Simulation summary

When O at an interstitial site in a-InGaZnO₄ (site relaxing to a peroxide at q = 0, d(O–Zn) = 1.94 Å and d(O–In) = 2.19 Å on the first O, d(O–In) = 2.16, 2.20, 2.30 Å on the second) is calculated with HISS (remark: a learned potential made the glass; not checked against measurements, and a related check on crystals missed; a single hole may be bound too weakly; one site in one model), the (0/-) acceptor level below the conduction band is 0.85 eV, the (-/2-) double acceptor level below the conduction band is 1.40 eV, the acceptor ionization energy (0/-) is 2.64 eV and the (-/2-) double acceptor level above the valence band is 2.09 eV.